At the r2SCAN with spin–orbit coupling level, Sr2CaBN3 in P4/mmm shows an undoped electrical conductivity over relaxation time at 600 K of 4.7e-05 ×10¹⁸ per Ω m s.
According to r2SCAN with spin–orbit coupling, Ca₂MnIr₄Si₃ in P4̄m2 has an orbital moment of Mn for a-axis magnetisation of 0.015 Bohr magnetons.
At the r2SCAN shifted to the HSE06 gap level, La2ZnRhO6 in P21/c shows a linear absorption coefficient (direct transitions, 589 nm) of 11 per μm.
At the r2SCAN+U level, CeH₂CP₂O₆ in C2/m (T/K = 600) shows an ω at 90% κ_ph accumulation of 480 cm^-1.
At the r2SCAN with HSE06 band edges level, Sc on the Hf site in OII-HfO₂ (optimal growth conditions for forming the defect) shows a formation energy with the Fermi level at midgap of 0.24 eV.
According to r²SCAN, the 197Au Mössbauer spectrum of Zr₂FeAu in P4/mmm has an electric quadrupole splitting at the gold nucleus of -1.71 mm/s, an electric field gradient (EFG) V_zz at gold nuclei of -16.1 ×10²¹ V/m² and a quadrupole asymmetry parameter for gold of 0.00.
At the r²SCAN level, Fe₂Pd₈Au in C2/m shows an electric field gradient (EFG) V_zz at gold nuclei of -3.77 ×10²¹ V/m², a quadrupole asymmetry parameter for gold of 0.56, a magnitude of the Au quadrupole coupling constant of 49.9 MHz and a highest pure quadrupole resonance frequency of gold of 26.2 MHz.
At the r2SCAN+U level, NiSeO₂ in P1 shows a r.m.s. amplitude of vibration of oxygen parallel to the a axis at 298 K of 0.129 Å, a square root of the b-axis mean-square displacement of O at 298 K of 0.104 Å and a r.m.s. amplitude of thermal vibration of O along the c-axis at T = 298 K of 0.096 Å.
According to r2SCAN with spin–orbit coupling, CB electrons in Ba₃AlSb₃ in Cmce (remark: The undoped crystal's own electrons and holes change the coefficient by 10 μV/K or more up to 10¹⁸ per cm³ at 600 K and up to 10¹⁹ at 900 K, and the second set's often at heavier doping and lower temperature too. Those values hang on the gap, and on giving electrons and holes the same relaxation time. r2SCAN usually makes a gap too narrow. HSE06 gives these bands a gap of 0.80 eV) has a thermoelectric power at 900 K and a carrier density of 1e+21 cm⁻³ of -85 uV/K.
According to r²SCAN, Sc₃NiIr in Pmmn has a magnitude of the Ir quadrupole coupling constant of 181 MHz and a highest pure quadrupole resonance frequency of iridium of 91.1 MHz.
According to r2SCAN with spin–orbit coupling, SrFe2Ge2 in C2/m has a magnetocrystalline anisotropy constant of 0.16 MJ/m³ and a MAE of 0.048 meV per magnetic atom.
According to r²SCAN, VPt₆Au in P4/mmm has a magnitude of the Au quadrupole coupling constant of 78.1 MHz and a highest pure quadrupole resonance frequency of gold of 39.0 MHz.